Simulation summary

* orthorhombic Mo2PtCu intermetallic (Pmm2): PBEsol+DMFT largest long-lived d-shell local moment in the paramagnetic state 0.091 Bohr magnetons, largest equal-time local magnetic moment of any d shell 1.760 Bohr magnetons, quasiparticle mass enhancement 1.098
* tetragonal TiTaNbRu3 intermetallic (P4mm): PBEsol+DMFT largest long-lived d-shell local moment in the paramagnetic state 0.146 Bohr magnetons, largest equal-time local magnetic moment of any d shell 1.742 Bohr magnetons, quasiparticle mass enhancement 1.148
* RuPt (P4/mmm): PBEsol+DMFT largest long-lived d-shell local moment in the paramagnetic state 0.240 Bohr magnetons, largest equal-time local magnetic moment of any d shell 1.618 Bohr magnetons, quasiparticle mass enhancement 1.196
* MnGa2S4 (I-4), +3% biaxial strain in the (001) plane: PBEsol+DMFT largest long-lived d-shell local moment in the paramagnetic state 4.799 Bohr magnetons, largest equal-time local magnetic moment of any d shell 4.820 Bohr magnetons
* Fe4Pt5 (I4/mmm): PBEsol+DMFT largest long-lived d-shell local moment in the paramagnetic state 2.724 Bohr magnetons, largest equal-time local magnetic moment of any d shell 2.910 Bohr magnetons
* cubic LiTaRuPb intermetallic (F-43m): PBEsol+DMFT largest long-lived d-shell local moment in the paramagnetic state 0.000 Bohr magnetons, largest equal-time local magnetic moment of any d shell 1.468 Bohr magnetons
* tetragonal MnGaGe (manganese gallium germanide) (P4/nmm), -2.4% uniaxial strain along [100]: PBEsol+DMFT largest long-lived d-shell local moment in the paramagnetic state 2.339 Bohr magnetons, largest equal-time local magnetic moment of any d shell 2.854 Bohr magnetons
* T′-La2CuO4 (I4/mmm), +2% biaxial strain in the (110) plane: PBEsol+DMFT (remark: doubtful: the run may have ended in a false, metastable or unconverged electronic or spin state) largest long-lived d-shell local moment in the paramagnetic state 0.127 Bohr magnetons, largest equal-time local magnetic moment of any d shell 0.705 Bohr magnetons, quasiparticle mass enhancement 1.332
* CaNi3Al2 (P6/mmm), at 8 GPa: PBEsol+DMFT largest long-lived d-shell local moment in the paramagnetic state 0.000 Bohr magnetons, largest equal-time local magnetic moment of any d shell 0.932 Bohr magnetons, quasiparticle mass enhancement 1.142
* rhombohedral Ru2GeO (R3m): PBEsol+DMFT largest long-lived d-shell local moment in the paramagnetic state 0.225 Bohr magnetons, largest equal-time local magnetic moment of any d shell 1.563 Bohr magnetons, quasiparticle mass enhancement 1.259
* cubic LiNbRhIn intermetallic (F-43m): PBEsol+DMFT largest long-lived d-shell local moment in the paramagnetic state 0.000 Bohr magnetons, largest equal-time local magnetic moment of any d shell 1.772 Bohr magnetons
* L21 Co2FeAl: PBEsol+DMFT largest long-lived d-shell local moment in the paramagnetic state 2.564 Bohr magnetons, largest equal-time local magnetic moment of any d shell 2.776 Bohr magnetons